Calculated properties

compound & space group & system & method & electronic density of states near the Fermi level (within about 0.4 eV) [states/eV per atom] \\
\hline
RhAl5 & I4/mcm & neutral Al vacancy (9-fold site), 48-atom cell & r2SCAN+SOC & 0.300 \\
tetragonal HfMoNb & P4/nmm, #129 & - & TM & 1.198 \\
Hf2TaNbC4 & I4/mmm & Si substituting for C (next to 4 Hf, 1 Nb and 1 Ta), 1 in 16 & r2SCAN+SOC & 0.278 \\
tetragonal Sc₂CuGa₂ & P4/mbm, #127 & - & PBEsol & 0.646 \\